Q: What does RPBE give for a single Zn adatom on bare NiAl(110) (unreacted with the surface) (remark: the same calculation in r2SCAN+rVV10 missed its lab check)?
A: The energy gain on adsorption of an isolated atom, E(slab) + E(free atom) − E(adatom/slab) is 0.67 eV.

Task: estimate the HSE06+D3(BJ)//r2SCAN+rVV10 result for Zn adatom (single, isolated) on monolayer h-BN (unreacted with the surface) (remark: the same calculation in r2SCAN+rVV10 missed its lab check).
Answer: energy gain on adsorption of an isolated atom, E(slab) + E(free atom) − E(adatom/slab) 0.23 eV

Task: estimate the r2SCAN+rVV10 result for one adsorbed Re atom on an Ag(111) substrate (unreacted with the surface) (remark: this method missed its lab check).
Answer: energy gain on adsorption of an isolated atom, E(slab) + E(free atom) − E(adatom/slab) 2.22 eV

Q: What does RPBE give for a single Ag adatom on bare C54-TiSi2(001) (including any reaction with the surface) (remark: the same calculation in r2SCAN+rVV10 missed its lab check; may include a change of the surface itself; it reacts with the surface, and a lower structure may well be missing; the thin slab distorts; the surface is metastable, as it has a lower form)?
A: The energy gain on adsorption of an isolated atom, E(slab) + E(free atom) − E(adatom/slab) is 2.02 eV.

Q: What does RPBE give for one adsorbed Pt atom on an Rh(111) substrate (unreacted with the surface) (remark: the same calculation in r2SCAN+rVV10 missed its lab check)?
A: The energy gain on adsorption of an isolated atom, E(slab) + E(free atom) − E(adatom/slab) is 4.05 eV.

Task: estimate the r2SCAN+rVV10 result for a single Bi adatom on θ-TaN(0001), with a full layer of NH in the places of the next N (unreacted with the surface) (remark: this method missed its lab check; the intact adatom is only metastable; the program warned about an electronic state; the slab's magnetism may be an artefact; an idealized termination).
Answer: energy gain on adsorption of an isolated atom, E(slab) + E(free atom) − E(adatom/slab) 0.43 eV

Task: estimate the rev-vdW-DF2 result for a lone Nb adatom on otherwise adsorbate-free α-Al2O3(0001) (unreacted with the surface) (remark: the same calculation in r2SCAN+rVV10 missed its lab check; the program warned about an electronic state).
Answer: energy gain on adsorption of an isolated atom, E(slab) + E(free atom) − E(adatom/slab) 3.45 eV